{"compound": "HfOS", "space_group": "R-3m", "method": "HSE06", "calculated VBM–CBM gap [eV]": 3.5}
{"compound": "LiPb2TaO5", "space_group": "P4mm", "method": "vdW-DF-cx", "crystallographic density Dx [g/cm^3]": 8.54, "signed distance to the hull of all other phases (positive above) [meV per atom]": 69}
{"compound": "AgIn5Te8", "space_group": "P-42m, No. 111", "method": "r2SCAN with spin-orbit coupling", "r²SCAN-calculated overall uniaxial share of spin polarisation at the conduction band edge [%]": 50, "valley splitting energy at the top of the valence band with the r2SCAN meta-GGA [meV]": 0.000}
{"compound": "PdZrF6", "space_group": "R-3, No. 148", "method": "r²SCAN", "ΔE for F2 release [eV per molecule]": 4.23, "mass loss as F2 in the first decomposition step [%]": 12.2}
{"compound": "NaLi2AuO2", "space_group": "Ibam, No. 72", "method": "HSE06+D3", "calculated VBM–CBM gap [eV]": 2.2}
{"compound": "manganese(III) fluoride", "space_group": "C2/c, No. 15", "method": "HSE06", "calculated VBM–CBM gap [eV]": 2.4}
{"compound": "YCd2", "space_group": "I4/mmm", "method": "r²SCAN", "E_f [eV atom⁻¹]": -0.3}
{"compound": "CsTlF3", "space_group": "Fm-3m", "method": "r²SCAN", "crystallographic density Dx [g/cm^3]": 5.96, "signed distance to the hull of all other phases (positive above) [meV per atom]": -2, "atomisation energy per atom [eV atom⁻¹]": 3.52}
{"compound": "PbOs2O6", "space_group": "R32, No. 155", "method": "r²SCAN", "E_f [eV atom⁻¹]": -1.1}
{"compound": "LaRhN", "space_group": "P42/mmc", "method": "r²SCAN", "magnetic moment per atom [μB per atom]": 0.0}
{"compound": "Nb3O7", "space_group": "I-4m2", "method": "PBEsol", "V/N [Å^3/atom]": 14}
{"compound": "Lu3NiCu2Al3", "space_group": "P-62m, No. 189", "method": "r²SCAN", "E_f [eV atom⁻¹]": -0.5}